| formula | symmetry | system | functional | result | experiment |
|---|---|---|---|---|---|
| cuprous aluminate | I$\bar{4}$2d | +2.4% biaxial (001) strain at constant perpendicular cell length | PBEsol | mean nearest-neighbour (NN) spacing 1.878 Å; minimum first-shell coordination distance d$_{min}$ of O 1.791 Å; longest O bond length in the first coordination shell 1.791 Å | - |
| AlGa$_{2}$InO$_{6}$ | Cm | ε = -3% along [100], all other strain components zero | PBE | mean nearest-neighbour (NN) spacing 1.886 Å; minimum first-shell coordination distance d$_{min}$ of Al 1.883 Å; longest Al bond length in the first coordination shell 2.075 Å | - |
| BiPdPtSb | P3m1 | +3.6% [11$\bar{2}$0]/[0001] shear strain | PBE | mean nearest-neighbour (NN) spacing 2.777 Å; minimum first-shell coordination distance d$_{min}$ of Bi 2.841 Å; longest Bi bond length in the first coordination shell 2.886 Å | - |
| N$_{4}$Si$_{2}$Zr | Pm | ε = +2% along [100], all other strain components zero | PBE | mean nearest-neighbour (NN) spacing 1.809 Å; minimum first-shell coordination distance d$_{min}$ of Si 1.710 Å; longest Si bond length in the first coordination shell 1.861 Å | - |
| TiSSe | - | sheet, on the lattice of SnSSe | PBEsol | mean nearest-neighbour (NN) spacing 2.424 Å; thickness between the outermost atoms 2.834 Å; average Ti-site bond length (6 nearest neighbors) 2.537 Å | - |
| NbP$_{2}$Ta | Imm2 | ε = +4.5% along [010], all other strain components zero | r2SCAN | mean nearest-neighbour (NN) spacing 2.562 Å; minimum first-shell coordination distance d$_{min}$ of P 2.550 Å; longest P bond length in the first coordination shell 2.588 Å | - |
| fcc nickel | - | - | PBEsol | mean nearest-neighbour (NN) spacing 2.449 Å; lattice parameter a 3.463 Å; average Ni-site bond length (12 nearest neighbors) 2.449 Å | a = 3.52 Å |
| C$_{2}$N$_{3}$Ti$_{3}$V$_{2}$ | R3m | +3.6% [0001]/[1$\bar{1}$00] shear strain | LDA | mean nearest-neighbour (NN) spacing 2.030 Å; minimum first-shell coordination distance d$_{min}$ of N 2.021 Å; longest N bond length in the first coordination shell 2.138 Å | - |